| compound | case | theory | remark | weakening of adsorption relative to the clean surface (positive if weaker) [eV] |
|---|---|---|---|---|
| SiH4 on Me-amd-precovered Co/Si-terminated CoSi(100) (3.2 Me-amd/nm²) | 1.56 nm² cell, Me-amd: N,N'-dimethylacetamidinate | rev-vdW-DF2 | this method missed its lab check on clean surfaces; it may split as it lands; the layer has a lower arrangement that the search missed; the clean surface's cell may differ in width | 0.20 |
| BH2 adsorbed on the (111) surface of rhodium precovered with 1.3 hfac per nm² | 1.57 nm² cell, hfac: hexafluoroacetylacetonate | rev-vdW-DF2 | this method missed its lab check on clean surfaces; the clean surface's cell may differ in width | 0.01 |